HCOOH* dissociation to COOH* and H* on the PhEt-covered Ru(10-15) surface (1.8 PhEt/nm²), 1.69 nm² cell, PhEt: ethylbenzene
functional: optB88-vdW//rev-vdW-DF2
remark: the same calculation in rev-vdW-DF2 missed its lab check on clean surfaces' barriers; any barrier to entering the layer is left out; the saddle is mainly another motion than the bond's breaking
energy of the transition state relative to the gas-phase reactant: -1.11 eV

conversion of one adsorbed N2H4 to 2 adsorbed NH2 species on the molybdenum (110) surface precovered by C6H6 at an areal density of 1.1 per nm², 1.75 nm² of surface per periodic cell
functional: rev-vdW-DF2
remark: this method missed its lab check on clean surfaces' barriers; any barrier to entering the layer is left out
energy of the transition state relative to the gas-phase reactant: -1.11 eV